Calculated properties

epsilon-nickel nitride | PBEsol+DMFT | computed energy gap: 0.00 eV
Na2LaYTe3S (Pm) | DFT-HSE06 | computed energy gap: 1.89 eV
MgZnLa2Sn2 (Immm) | DFT-HSE06 | computed energy gap: 0.00 eV
VRh3Ga2 (P4/mmm), (110) surface, 6.0 Å film | DFT-PBEsol | computed energy gap: 0.00 eV
TiAg2F8 (P-3m1) | BLYP | computed energy gap: 0.00 eV
Si2Ge (P43212) | DFT-HSE06 | computed energy gap: 1.65 eV
Cs2SiF2Br2Cl2 (Fmmm) | DFT-HSE06 | computed energy gap: 5.19 eV
Sr2SnS3 (C2/c), (001) surface, 11.9 Å film | HSEsol | computed energy gap: 2.58 eV